Calculated properties

TaN(001)/a-HfO$_{2}$/TaN(001) sandwich structure, the stack's interface 2 / r²SCAN (remark: one small model of the interface) / areal density of electrode–oxide N-Hf bonds 6.4 per nm² / mean N-Hf bond length across the electrode/oxide interface 2.25 angstrom / areal density of electrode–oxide Ta-O bonds 9.6 per nm² / mean Ta-O bond length across the electrode/oxide interface 2.14 angstrom